Calculated properties

monoclinic CrSeO₃F [P2₁/c] by r²SCAN => magnetic moment 0.50 μB/atom